Calculated properties

hydrogen–vacancy complex (one H in V_O) in low-density amorphous InGaZnO₄ with ρ = 4.75 g/cm³ (charge -1, H coordinated by Ga at 1.66 Å and Zn at 1.84 Å, nearest-neighbour O of H at 2.49 Å) was studied in r2SCAN meta-GGA (remark: a learned potential made the glass; this method's wavenumbers just missed their lab check), where its highest-frequency H vibrational mode (harmonic) equals 1576 1/cm and its Bader charge of H equals -0.47 e.